Y2C3 (No. 220), uniaxially strained by -2% along [110]
functional: mBEEF
electronic density of states near the Fermi level (within about 0.4 eV): 0.277 states/eV per atom
E_strain: -1.773 meV per atom
uniaxial stress (+ tensile, − compressive): -2.675 GPa